Ca<sub>4</sub>Ag<sub>3</sub>Bi (#166) by PBEsol => average DOS within approximately ±0.4 eV of the Fermi level 0.530 states/eV per atom, isotropic shear modulus μ (Hill approximation) 18.40 GPa, polycrystalline Young's modulus (Hill) 47.95 GPa, elastic stiffness coefficient c<sub>11</sub> 73.92 GPa, elastic stiffness coefficient c<sub>12</sub> 30.15 GPa, elastic stiffness coefficient c<sub>13</sub> 26.51 GPa
TiW<sub>2</sub>Mn (#216), Mo<sub>Mn</sub> defect, on 1 of 8 sublattice sites by r2SCAN => average DOS within approximately ±0.4 eV of the Fermi level 0.670 states/eV per atom